Calculations on wurtzite indium antimonide (P63mc) (+2% (11-20) biaxial strain) with DFT (LDA) yield a strain energy per atom of 7.150 meV per atom and an average in-plane stress (tensile positive) of 1.704 GPa.
Calculations on Co1 Cu1 Ni2 (C2/m) (+1% (001) biaxial strain) with EAM (force field) yield a strain energy per atom of 1.669 meV per atom and an average in-plane stress (tensile positive) of 2.337 GPa.
Calculations on Ta3Nb3Ru2C4 (P-3m1) (+2% uniaxial strain along [1-100]) with MACE-MPA-0 (machine-learned potential) yield a strain energy per atom of 4.952 meV per atom and a σ_uniaxial (tensile > 0) of 6.067 GPa.
Calculations on gamma-copper(I) bromide (uniaxial strain ∥ [111]: +1%) with GFN1-xTB (tight binding) yield a strain energy per atom of 0.347 meV per atom and a σ_uniaxial (tensile > 0) of 0.458 GPa.
Calculations on ordered In0.5Ga0.5P (Pmn21) (-2.25% (001) biaxial strain) with MACE-MPA-0 (machine-learned potential) yield a strain energy per atom of 7.650 meV per atom and an average in-plane stress (tensile positive) of -2.291 GPa.
With Stillinger-Weber (force field), we obtain for Hg1 S1 Se1 Zn1 (P3m1) (+1.6% biaxial strain in (0001), no Poisson relaxation) a strain energy per atom of 6.016 meV per atom and an average in-plane stress (tensile positive) of 2.473 GPa.
With PET-MAD-S 1.6+D3(BJ) (machine-learned potential), we obtain for Ge3 K1 P3 (Pmc21) (+1.2% (001) biaxial strain) a strain energy per atom of 1.676 meV per atom and an average in-plane stress (tensile positive) of 0.864 GPa.
With DFT-PBEsol, we obtain for Ge5SiN8 (Pm) (-3.6% biaxial strain in the (001) plane) a strain energy per atom of 37.25 meV per atom and an average in-plane stress (tensile positive) of -14.22 GPa.
Calculations on Cr1 In2 O6 (P-31m) (uniaxial ε_[0001] = +3%, ε⊥ = 0) with MACE-MPA-0+D3(BJ) (machine-learned potential) yield a strain energy per atom of 6.955 meV per atom and a σ_uniaxial (tensile > 0) of 6.054 GPa.
Calculations on a two-dimensional (2D) nanosheet of Ga1 Sb1 Se2 Te1 (both in-plane lattice constants changed by +4.5%) with DFT-PBE yield a strain energy per atom of 27.05 meV per atom and a mean in-plane stress (σxx + σyy)/2 (negative in compression) of 3.189 N/m.
Calculations on HfTa2Nb2N5 (I4mm) (+1.6% biaxial strain in the (001) plane) with MACE-MPA-0 (machine-learned potential) yield a strain energy per atom of 9.614 meV per atom and an average in-plane stress (tensile positive) of 8.332 GPa.
Calculations on anatase titanium dioxide (-3% (110) biaxial strain) with r2SCAN+rVV10 yield a strain energy per atom of 15.67 meV per atom and an average in-plane stress (tensile positive) of -7.089 GPa.
With vdW-DF-cx, we obtain for Zn2SSe (Pmn21) (+0.8% biaxial strain in the (010) plane) a strain energy per atom of 0.823 meV per atom and an average in-plane stress (tensile positive) of 0.807 GPa.
With MACE-MPA-0 (machine-learned potential), we obtain for Au1 Pb2 Sn2 (Ccc2) (+2% biaxial strain in (001), no Poisson relaxation) a strain energy per atom of 5.901 meV per atom and an average in-plane stress (tensile positive) of 1.581 GPa.
Calculations on Ag13 Mg3 (P4mm) (-1% (001) biaxial strain) with DFT-PBEsol (remark: doubtful) yield a strain energy per atom of 1.476 meV per atom.
With MACE-MPA-0 (machine-learned potential), we obtain for Rh3 Si2 (P-3m1) (-1% (0001) biaxial strain) a strain energy per atom of 2.460 meV per atom and an average in-plane stress (tensile positive) of -2.784 GPa.